Calculated properties

Formula; Symmetry; Functional; Remark; E_form [eV atom⁻¹]; observed
ScGeIO6; P312; DFT-LDA; doubtful: it includes the strain energy of another functional's geometry; -1.6; -
Cd2SSe; Pmn21; r²SCAN; -; -0.8; -
Y3Sc2InN6; Cmmm; DFT-LDA; doubtful: it includes the strain energy of another functional's geometry; -1.7; -
Sr2Ir2InSi; P4mm; HSE; -; -0.6; -
WRh; Pmma; RPA@r2SCAN; doubtful: it includes the strain energy of another functional's geometry; -0.2; -
GaSc4InN6; P3m1; PET-OMAD-S (machine-learned potential); -; -1.4; -
LiZrIrSn; F-43m; HSE; -; -1.0; -
Hf4TeSe3; C2; PET-OMat-S (machine-learned potential); -; -1.0; -
B4P2AsSb; P-4m2; r2SCAN+D4; doubtful: it includes the strain energy of another functional's geometry; -0.1; -
rock-salt ZrC; Fm-3m; rSCAN; -; -1.1; formation enthalpy = -44.1 kcal/mol (298 K)
CaMg2Ag3; P4/mmm; HSE; -; -0.2; -
Mg2Zn2STe3; Cm; MACE-MPA-0 (machine-learned potential); -; -0.8; -
SrSc2In3; P4/mmm; PET-MAD-S 1.6 (machine-learned potential); -; -0.5; -
La2RuCuC; P4/mmm; HSE; -; -0.3; -
Rb4CdP2; R-3m; r2SCAN-L; -; -0.4; -
V2CAsP; P2/m; DFT-LDA; -; -0.5; -
Ti2MoS5Se; Cm; rVV10; -; -1.1; -
HfTi2Cu3; P-3m1; HSE; doubtful: it includes the strain energy of another functional's geometry; -0.1; -
Ni3Ga2Zn; P-3m1; DFT-LDA; -; -0.4; -
Ti3S2Se2Te2; P3m1; BEEF-vdW; -; -1.1; -
MoGaB4; Immm; PET-OMat-S (machine-learned potential); -; 0.1; -
Pd3Co2CuIn6; R-3; HSE; -; -0.1; -
AuYTe2; R3m; r2SCAN+D3(BJ); -; -0.8; -
K2SrZn2S4; C2/m; MACE-MPA-0 (machine-learned potential); -; -1.2; -
In3Ga4SbAs6; Cm; r²SCAN; -; -0.4; -
CuCd2GaSe4; I-42m; HSE; -; -0.7; -
Sn2BiSbSe5; R3m; rVV10; -; -0.4; -
Ca4TaNbAs6; C2; optB88-vdW; -; -0.8; -
MgSc2HfO6; R3; r2SCAN+D3(BJ)-ATM; doubtful: it includes the strain energy of another functional's geometry; -3.7; -
Mg3GeS4; I-42m; WC; -; -1.0; -
Na2CdZnP2; P-6m2; DFT-LDA; -; -0.3; -
TiMoRu3Co3; P4mm; HSE; doubtful: it includes the strain energy of another functional's geometry; 0.2; -